First-principles data

formula	system	method	remark	ETS(covered) − ETS(clean), both relative to the gas phase [eV]
reaction Ru(EtCp)2* → Ru(cyclo[C(CH2CH3)CCHCHCH])(EtCp)* + H* on Ru(10-15) precovered with 5.9 O per nm²	slab cell with a surface area of 1.69 nm²	rev-vdW-DF2	this method missed its lab check on clean surfaces' barriers; the layer rearranges into a higher form than its reference, and a lower one may exist; the search may have missed a lower arrangement of the layer; it binds differently on the clean surface	1.18